crystal	space group	case	functional	remark	result
bare Cu(111)	-	reaction SiMe3(NHSiMe3) → SiMe3* + NHSiMe3* (SiMe3(NHSiMe3) = hexamethyldisilazane), 0.88 nm² cell, gas at 10 Pa	transition-state theory on r2SCAN+rVV10	this method missed its lab check on sticking probabilities; crowded by its periodic images; with estimated vibrations	log10 A (s⁻¹), reaction from the adsorbed state, 250 °C 10.0; log10 of the forward rate constant from the adsorbed state (s⁻¹) at 250 °C -4.7
reaction Ni(tmeda)Cl2* + Al(N(CH3)2)2* → Ni(tmeda)Cl* + Al(N(CH3)2)2Cl* on Al/Ni-terminated NiAl(110)	-	tmeda: tetramethylethylenediamine	harmonic transition-state theory on r2SCAN+rVV10//rev-vdW-DF2	the same calculation in rev-vdW-DF2 missed its lab check on barriers; no saddle was found on the path	log10 of the forward rate constant in s⁻¹ at 200 °C, per site at unit coverages 10.0; log10 of the forward rate constant in s⁻¹ at 300 °C, per site at unit coverages 10.7; log10 of the forward rate constant in s⁻¹ at 400 °C, per site at unit coverages 11.2; log10 of the reverse rate constant in s⁻¹ at 300 °C, per site at unit coverages 0.4
free pair of neutral krypton and cesium atoms	-	lowest-energy state found, with respect to the isolated atoms	scalar-relativistic r2SCAN	not checked against measurements	interatomic potential energy U(r) at r = 1.3 Å 93.33 eV; interatomic potential energy U(r) at r = 1.4 Å 68.19 eV; interatomic potential energy U(r) at r = 1.5 Å 50.32 eV; interatomic potential energy U(r) at r = 1.6 Å 37.16 eV; interatomic potential energy U(r) at r = 1.8 Å 20.42 eV; interatomic potential energy U(r) at r = 2 Å 11.26 eV
a-Si3N4 surface at coverages of 4.3 nm⁻² for F and 4.3 nm⁻² for NH	-	reaction BuSH → SBu* + H* (by S-H scission, opening one of the surface's Si-N bonds; BuSH = butanethiol), supercell area 1.16 nm², p_gas = 10 Pa	transition-state theory on optB88-vdW//r2SCAN+rVV10	r2SCAN+rVV10 missed its lab check on sticking probabilities; its edge-sharing tetrahedra may be unusually reactive; one patch of a glass that a learned potential made; the slab has a lower form	Arrhenius activation energy E_a with the adsorbed state as initial state, T = 250 °C 0.92 eV; log10 of the forward rate constant from the adsorbed state (s⁻¹) at 250 °C 3.0; log10 of the backward rate constant (s⁻¹) at 250 °C 5.0; log10 of the forward rate per site in s⁻¹ at 250 °C, ignoring the reverse reaction -2.4
amorphous 1:2:1 indium-gallium-zinc oxide	-	Ga atom (neighbours O at 1.81, 1.84 and 1.85 Å; H at 1.74 Å; nearest metal In at 3.04 Å; 1.74 Å from the defect) at an O vacancy holding one H (charge +1; as H on metal; the missing O was bonded to 1 In and 2 Ga; nearest metals Ga at 1.9 Å, In at 2.0 Å, Ga at 2.9 Å, In at 3.1 Å and Zn at 3.3 Å)	r2SCAN	such values missed their lab check; a learned potential made the glass; includes a lasting rearrangement of the glass	C_Q(⁷¹Ga) 28.7 MHz; electric field gradient asymmetry parameter 0.52
amorphous 1:3:2 indium-gallium-zinc oxide	-	O atom (neighbours Ga at 1.91 Å (which has 4 O), Ga at 1.95 Å (4 O), Zn at 2.01 Å (4 O), In at 2.29 Å (5 O); 2.62 Å from the defect) at an O vacancy (charge 0; the missing O was bonded to 2 In, 1 Ga and 1 Zn; nearest metals In at 1.4 Å, Ga at 1.6 Å, In at 2.5 Å, Zn at 2.6 Å and Ga at 3.7 Å)	LAK with a full core hole on r2SCAN geometries	such values missed their lab check; a learned potential made the glass	O K-edge NEXAFS onset shift referenced to the same atom without the defect -0.45 eV; shift in the center of gravity of the O K-edge absorption relative to the same atom without the defect -0.17 eV
free pair of neutral helium and bismuth atoms	-	lowest-energy state found, with respect to the isolated atoms	scalar-relativistic CCSD(T)	not checked against measurements; lacks spin-orbit coupling, which matters here	interatomic potential energy U(r) at r = 0.6 Å 176.5 eV; interatomic potential energy U(r) at r = 0.7 Å 109.8 eV; interatomic potential energy U(r) at r = 0.8 Å 70.23 eV; interatomic potential energy U(r) at r = 0.9 Å 45.41 eV; interatomic potential energy U(r) at r = 1 Å 29.63 eV; interatomic potential energy U(r) at r = 1.1 Å 19.58 eV
reaction O2* → 2 O* on Ru(0001) precovered with 2.9 tmm per nm²	-	1.02 nm² cell, tmm: trimethylenemethane	optB88-vdW//rev-vdW-DF2	the same calculation in rev-vdW-DF2 missed its lab check on clean surfaces' barriers; an adsorbed state may be short-lived; no saddle, as the path falls straight to the products; the top lies below the separated reactants or products	energy of the highest point on the proposed path relative to the adsorbed reactant -0.11 eV
oxygen vacancy in amorphous mixed In–Ga oxide, metal ratio In:Ga = 1:5	-	E_F − E_CBM = 0, Δμ = 0 with respect to ½O2	r2SCAN	a learned potential made the glass; not checked against measurements	standard deviation among samples of the formation energy at the energetically most favorable site, charge +2 0.16 eV; standard deviation among samples of the formation energy at the energetically most favorable site, charge 0 0.20 eV
dissociative electron attachment to gas-phase SiCl2BrI yielding Cl⁻ and SiClBrI	-	-	B2GP-PLYP-D3(BJ)//ωB97X-D3(BJ)	not checked against measurements	thermochemical reaction threshold ΔE(0 K) 0.89 eV
bare amorphous Al2O3	-	reaction HfCl4 → HfCl3* + Cl*, 1.11 nm² cell, gas at 10 Pa	transition-state theory on ωB97M-V//r2SCAN+rVV10	r2SCAN+rVV10 missed its lab check on sticking probabilities; one patch of a glass that a learned potential made	Arrhenius activation energy E_a with the adsorbed state as initial state, T = 250 °C 0.44 eV; log10 of the forward rate constant from the adsorbed state (s⁻¹) at 250 °C 8.0; log10 of the backward rate constant (s⁻¹) at 250 °C 6.1; log10 of the forward rate per site in s⁻¹ at 250 °C, ignoring the reverse reaction 4.1
gas-phase reaction ZnEt2(OH2) → ZnEt2 + H2O	-	-	ωB97M(2)//PBE0-D3(BJ)	not checked against measurements	BDE at 298 K 21.2 kJ mol⁻¹
O vacancy in amorphous In–Ga–Zn–O with a cation ratio In:Ga:Zn of 3:1:1	-	mean over samples, Fermi level at the conduction band minimum, against ½O2	DD-PBE0	a learned potential made the glass; not checked against measurements	formation energy E^f[X^q] of the lowest-energy site, q = +2 2.25 eV; formation energy E^f[X^q] of the lowest-energy site, q = 0 2.43 eV
low-density a-InGaZnO4 model with ρ = 5.24 g·cm⁻³	-	O atom (of a hydroxyl; neighbours Zn at 1.97 Å (which has 4 O), In at 2.16 Å (3 O), In at 2.55 Å (6 O); H at 0.968 Å; 0.97 Å from the defect) at interstitial H (charge -1; as a hydroxyl; nearest metals Zn at 2.4 Å, In at 2.6 Å, In at 3.0 Å, Ga at 3.2 Å and Ga at 3.2 Å)	HSE06 on r2SCAN geometries	such values missed their lab check; a learned potential made the glass; metals trap two of the electrons, and in HSE06 such forms are almost never as stable as charge +1; includes a lasting rearrangement of the glass	C_Q(¹⁷O) -6.73 MHz; electric field gradient asymmetry parameter 0.44
ZrSi2 (zirconium silicide)	No. 63	vacant Si site, Wyckoff 4c site of Si, shortest interatomic distance 2.60 Å (to Si)	RPBE + dilute-defect thermodynamics	not checked against measurements	low-temperature effective formation energy at exact stoichiometry 1.39 eV
a-Ga2O3	-	O atom (bonded to 3 Ga; 3.74 Å from the defect) at an O vacancy (charge +2; the missing O was bonded to 3 Ga; nearest metals Ga at 1.9 Å, Ga at 2.1 Å, Ga at 2.3 Å, Ga at 3.0 Å and Ga at 3.1 Å)	r2SCAN	not checked against measurements; a learned potential made the glass; includes a lasting rearrangement of the glass; without the cell's charged background, about 0.2 eV higher per unit of positive charge; with the core hole its sign may differ	O 1s XPS binding energy shift (initial-state approximation) referenced to the mean of all O sites in the defect-free film 0.24 eV; initial-state O 1s core-level shift (CLS) from the same atom's binding energy in the pristine structure 0.22 eV